ordered MoS$_{0.75}$Te$_{1.25}$ (space group No. 6), neutral molybdenum interstitial, supercell of 24 atoms by rev-vdW-DF2 (remark: doubtful: the moment doesn't fit the electron count, so bands are partly filled on this k-mesh) => net spin moment of the cell 1.781 μB, largest spin moment on one atom 0.928 μB
ScTe (space group No. 194), chlorine substitutional on tellurium (site 1 of 2), 25% Cl-doped by DFT-PBEsol => density of states within about 0.4 eV of the Fermi level 0.781 states/eV per atom